Simulation summary

compound & space group & case & functional & remark & result \\
\hline
ordered Mg0.2Cd0.8S0.6Se0.4(11-20) surface & R3m, No. 160 & 4.2 Å slab & HISS & - & electron affinity (EA) 3.4 eV \\
CoFe3 & C2/m, No. 12 & nickel on the iron site (NiFe) (site 2 of 3), 1 in every 24 substituted & r²SCAN & - & energy of substitution 0.4 eV \\
CoGaZr2 & P21/m, No. 11 & - & PET-OMat-S (machine-learned potential) & doubtful: it relaxed to a cell whose proportions differ from the given one's by over 8% & mean atomic volume 18 Å^3/atom \\
AlCu11 & P-62m, No. 189 & palladium on the copper site (PdCu) (site 4 of 4), 1 in every 33 substituted & r²SCAN & - & cell parameter a 4.418 Å; cell length c 8.353 Å; average of the 12 shortest interatomic distances from the doping site 2.583 Å; volumetric strain based on volume per atom 1.004 % \\
Al3Rh2Ti(110) surface & P4/mmm, No. 123 & 4.2 Å slab & SOGGA & - & E_vac − EF 4.5 eV \\
langasite-type Ba3Ga3NbO14Si2 & - & hydrogen on the oxygen site (HO) (site 1 of 3), x_H = 7.14% & r²SCAN & - & cell parameter a 8.556 Å; cell length c 5.259 Å; mean nearest-neighbor distance dNN of the dopant site 1.519 Å; volumetric strain based on volume per atom 1.587 % \\
Zr3CAs & Cmcm & (110) surface, 6.6 Å film & HSE & doubtful: it includes the strain energy of another functional's geometry & surface energy σ 2.3 J/m² \\
Al4CoNi3 & C2/m, No. 12 & gallium on the cobalt site (GaCo), 1 in every 4 substituted & MACE-MPA-0 (machine-learned potential) & - & energy of substitution 1.9 eV \\